Q: What does r2SCAN+rVV10 give for Fr2NaAs (P63/mmc)?
A: The energy spacing of the two uppermost valence bands is 0.00 eV.

Q: What does r2SCAN+rVV10 give for C30H44S4 (P-1)?
A: The energy spacing of the two uppermost valence bands is 0.34 eV.

Q: What does DFT (r2SCAN) give for Na₂HfWO₆ (R-3, No. 148)?
A: The energy spacing of the two uppermost valence bands is 0.00 eV.

Q: What does r2SCAN+rVV10 give for Cs₃Tb₂TmS₆ (C2/m, No. 12)?
A: The energy spacing of the two uppermost valence bands is 0.00 eV.

Q: What does DFT (r2SCAN) give for K₂Dy(CO₃)(PO₄) (P2₁/m, No. 11)?
A: The energy spacing of the two uppermost valence bands is 0.00 eV.

Task: estimate the r2SCAN+rVV10 result for C₁₀H₁₃ClN₂O₄S (C2/m, No. 12).
Answer: energy spacing of the two uppermost valence bands 0.26 eV

Task: estimate the DFT (r2SCAN) result for CaNbSbO6 (P-31c).
Answer: energy spacing of the two uppermost valence bands 0.00 eV

Q: What does r2SCAN+rVV10 give for SrAsS₃ (P1, No. 1)?
A: The energy spacing of the two uppermost valence bands is 0.24 eV.

Task: estimate the DFT (r2SCAN) result for K₄Hf₅O₁₂ (P-3m1, No. 164).
Answer: energy spacing of the two uppermost valence bands 0.12 eV

Q: What does r2SCAN+rVV10 give for FrSH (I4/m, No. 87)?
A: The energy spacing of the two uppermost valence bands is 0.02 eV.

Q: What does r2SCAN+rVV10 give for C₂₈H₃₂N₂Si₂ (P-1, No. 2)?
A: The energy spacing of the two uppermost valence bands is 0.46 eV.

Q: What does r2SCAN+rVV10 give for PaSeSBr (P3m1, No. 156)?
A: The energy spacing of the two uppermost valence bands is 0.49 eV.

Task: estimate the DFT (r2SCAN) result for LiBaIrF₆ (P312, No. 149).
Answer: energy spacing of the two uppermost valence bands 0.00 eV

Task: estimate the DFT (r2SCAN) result for Na2PaTaN4 (P2/m).
Answer: energy spacing of the two uppermost valence bands 0.54 eV

Q: What does DFT (r2SCAN) give for Ba3In2TeO9 (P-3m1)?
A: The energy spacing of the two uppermost valence bands is 0.00 eV.

Task: estimate the DFT (r2SCAN) result for Ba3Tb2O5Cl2 (I4/mmm).
Answer: energy spacing of the two uppermost valence bands 0.00 eV

Q: What does r2SCAN+rVV10 give for Bi₂Se₃ (P2₁/m, No. 11)?
A: The energy spacing of the two uppermost valence bands is 0.00 eV.

Q: What does DFT (r2SCAN) give for AcSF (P4/nmm)?
A: The energy spacing of the two uppermost valence bands is 0.00 eV.

Task: estimate the DFT (r2SCAN) result for HoYO₂Te (P2₁/m, No. 11).
Answer: energy spacing of the two uppermost valence bands 0.25 eV

Q: What does r2SCAN+rVV10 give for Na₃LaAc₂Te₆ (C2/m, No. 12)?
A: The energy spacing of the two uppermost valence bands is 0.03 eV.

Task: estimate the DFT (r2SCAN) result for scheelite-type ThGeO₄.
Answer: energy spacing of the two uppermost valence bands 0.00 eV

Task: estimate the DFT (r2SCAN) result for KLi₆TaO₆ (R-3m, No. 166).
Answer: energy spacing of the two uppermost valence bands 0.14 eV

Q: What does DFT (r2SCAN) give for Ca₃SiH₂ (Cmcm, No. 63)?
A: The energy spacing of the two uppermost valence bands is 0.17 eV.

Task: estimate the r2SCAN+rVV10 result for SrBi₂O(BO₃)₂ (P6₃/m, No. 176).
Answer: energy spacing of the two uppermost valence bands 0.04 eV

Q: What does r2SCAN+rVV10 give for Mg(IO₃)₂·4H₂O (P2₁/c, No. 14)?
A: The energy spacing of the two uppermost valence bands is 0.00 eV.

Task: estimate the r2SCAN+rVV10 result for Cs₂CeHo₂Se₆ (C2/m, No. 12).
Answer: energy spacing of the two uppermost valence bands 0.01 eV

Q: What does r2SCAN+rVV10 give for Tl₂HoInI₆ (R3, No. 146)?
A: The energy spacing of the two uppermost valence bands is 0.71 eV.

Q: What does r2SCAN+rVV10 give for Ba2InAsS5 (Cmc21)?
A: The energy spacing of the two uppermost valence bands is 0.30 eV.

Q: What does r2SCAN+rVV10 give for Cs2AgICl6 (I4/mmm)?
A: The energy spacing of the two uppermost valence bands is 0.00 eV.

Task: estimate the r2SCAN+rVV10 result for Cs₂Li₂ZrTe₄ (C222, No. 21).
Answer: energy spacing of the two uppermost valence bands 0.68 eV

Task: estimate the r2SCAN+rVV10 result for C₁₆H₂₀N₂O (C2, No. 5).
Answer: energy spacing of the two uppermost valence bands 0.00 eV

Q: What does DFT (r2SCAN) give for BaLuF₅ (C2/c, No. 15)?
A: The energy spacing of the two uppermost valence bands is 0.00 eV.